Calculated properties

Formula, Case, Functional, Remark, "Solute segregation energy, referenced to a substitutional site in bulk W (negative values favour segregation) [eV]"
Cl solute atom at the Σ9 (114) symmetric tilt grain boundary about the [1-10] axis in body-centred cubic W, "substituted for the most compressed W atom, one solute atom per 0.85 nm² of grain boundary", r2SCAN meta-GGA, this method missed its lab check; the solute relaxes over 1 Å off that site, -2.29